Simulation summary

[GGA-PBEsol] Ag1 Au6 In2 Sb1 (#8): density of states within about 0.4 eV of the Fermi level = 0.287 states/eV per atom
[r²SCAN] Nb1 Re1 S2 Te2 (#44): density of states within about 0.4 eV of the Fermi level = 0.508 states/eV per atom
[vdW-DF] ZrGa2-type TiAl2, indium substituting for titanium, substitution level 1/12: density of states within about 0.4 eV of the Fermi level = 0.511 states/eV per atom
[GGA-PBEsol] Ti3Ta2NbRu6 (I4/mmm): density of states within about 0.4 eV of the Fermi level = 1.102 states/eV per atom
[MVS] Co2 Np1 Si2 (#139) (remark: not the ground state): density of states within about 0.4 eV of the Fermi level = 0.793 states/eV per atom, spin polarisation near the Fermi level = 26.42 %, largest spin moment on one atom = 3.325 μB
[rVV10] Hf2 Te6 V1 (#2), chromium substituting for vanadium, substitution level 1/4: density of states within about 0.4 eV of the Fermi level = 0.455 states/eV per atom, spin polarisation near the Fermi level = 45.20 %, net spin moment of the cell = 7.445 μB, largest spin moment on one atom = 2.922 μB
[GGA-PBEsol] SrPt2GaAl (I-4m2): density of states within about 0.4 eV of the Fermi level = 0.460 states/eV per atom
[OFR2] P1 Se2 Sn2 (#12): density of states within about 0.4 eV of the Fermi level = 0.256 states/eV per atom
[GGA-PBEsol] Pd1 Ru3 Ti8 (#123), neutral missing palladium atom, periodic cell with 48 atoms: density of states within about 0.4 eV of the Fermi level = 0.963 states/eV per atom
[GGA-PBEsol] B1 In1 Ni1 Rh2 (#123): density of states within about 0.4 eV of the Fermi level = 0.392 states/eV per atom
[HSE] Ga2 Mg1 Zr1 (#123), silicon substituting for gallium, substitution level 1/16: density of states within about 0.4 eV of the Fermi level = 0.279 states/eV per atom
[DFT-LDA] Al3 C4 Y5 (#127), boron substituting for carbon (next to 2 Al), 6.25% B doping: density of states within about 0.4 eV of the Fermi level = 0.350 states/eV per atom